Calculated properties

At the rev-vdW-DF2 level, MoH2(cyclo[CCHCHCHCH])Cp adsorbed on Mo(321) (remark: this method missed its lab check; some starts fell apart, so it may be short-lived) shows a formation energy relative to Mo(s), CH$_{4}$(g) and H$_{2}$(g) of 6.52 eV.